Calculated properties

1. B<sub>7</sub>P<sub>2</sub>As<sub>3</sub>Sb<sub>2</sub> (R3m), silicon incorporated on the boron sublattice (Si<sub>B</sub>) (next to 1 As and 3 P), 1 of 28 replaced: r²SCAN+rVV10 calculated energy gap between occupied and unoccupied states 0.000 eV
2. ordered GaP<sub>0.125</sub>As<sub>0.875</sub> (R3): PBEsol+D3 calculated energy gap between occupied and unoccupied states 0.000 eV